Simulation summary

Calculations on the Li_i defect in GaAs (charge +1, Td symmetry, atom: the defect's Li, with 4 As and 6 Ga as neighbours) with r²SCAN yield a single-atom (Einstein) wavenumber (stiffest axis, with all other atoms held) of 361 cm-1, a single-atom (Einstein) wavenumber (middle axis, with all other atoms held) of 359 cm-1 and a single-atom (Einstein) wavenumber (softest axis, with all other atoms held) of 357 cm-1.

Calculations on a Be_Al-Be_Al pair in AlN (charge -1, Cs symmetry, atom: the defect's Be with the shorter distance to its nearest N, with 3 N as neighbours) with r²SCAN yield a single-atom (Einstein) wavenumber (stiffest axis, with all other atoms held) of 649 cm-1, a single-atom (Einstein) wavenumber (middle axis, with all other atoms held) of 625 cm-1 and a single-atom (Einstein) wavenumber (softest axis, with all other atoms held) of 454 cm-1.

Calculations on a N_Ge-O_i pair in Ge (at the measured lattice, charge -1, C1 symmetry, atom: the defect's N, with 3 Ge as neighbours) with r²SCAN yield a single-atom (Einstein) wavenumber (stiffest axis, with all other atoms held) of 643 cm-1, a single-atom (Einstein) wavenumber (middle axis, with all other atoms held) of 556 cm-1 and a single-atom (Einstein) wavenumber (softest axis, with all other atoms held) of 202 cm-1.

Calculations on a Ca_Ga-F_i pair in GaN (charge -2, Cs symmetry, atom: the defect's F, with 2 Ga, 1 Ca and 4 N as neighbours) with r²SCAN (remark: further local modes may be missing) yield a single-atom (Einstein) wavenumber (stiffest axis, with all other atoms held) of 504 cm-1, a single-atom (Einstein) wavenumber (middle axis, with all other atoms held) of 442 cm-1 and a single-atom (Einstein) wavenumber (softest axis, with all other atoms held) of 389 cm-1.